DFT results

| Crystal | Case | Functional | Remark | Result |
|---|---|---|---|---|
| hydroxylated m-HfO2(-111) with 2.3 terminal and 2.3 bridging OH groups per nm² | reaction O-H* + Ta(NtBu)(NEt2)3 → O-Ta(NtBu)(NEt2)2* + HNEt2 (first ligand exchange), in-plane supercell area 1.31 nm² | rev-vdW-DF2//r2SCAN+rVV10 | r2SCAN+rVV10 missed its lab check on barriers | activation barrier (from the adsorbed state) 0.18 eV; transition-state energy (relative to the separated reactants) -1.23 eV; reverse barrier (from the adsorbed products) 0.25 eV; overall barrier (largest rise from any state to a later one, desorption included) 1.03 eV |
| gas-phase CO⁺ formation via e⁻ + FeH(CO)4 → FeH(CO)3 + CO⁺ + 2e⁻ | - | ωB97M-V//ωB97X-D3(BJ) | not checked against measurements | thermochemical threshold energy at 0 K 15.40 eV |
| non-crystalline In–Ga–Zn oxide with [In]:[Ga]:[Zn] = 3:1:1 | O atom (bonded to 1 In, 2 Ga and 1 Zn at 1.92 to 2.28 Å), melt-quench model no. 2, without defects | r2SCAN with semicore states | such values missed their lab check; a learned potential made the glass | quadrupole coupling C_Q of ¹⁷O -2.26 MHz |
| 5-atom molybdenum cluster supported on bare β-Si3N4(0001) | lowest-energy structure found, unreacted with the surface | r2SCAN+rVV10 | this method missed its lab check; the surface is metastable, as it has a lower form; the flat form isn't level | binding energy per atom against isolated adatoms (positive if bound) -0.18 eV; energy per atom relative to the bulk metal 1.06 eV; binding energy per atom against free atoms (positive if bound) 4.93 eV; energy to split into adsorbed clusters of 3 and 2 atoms -1.16 eV |